compound; space group; functional; volume [Å³ per atom]
ordered Sn0.25Ge0.75; R3m, no. 160; optB86b-vdW; 26.8
ordered In0.25Al0.75As; R3m, no. 160; PET-MAD-S 1.6+D3(BJ) (machine-learned potential); 23.9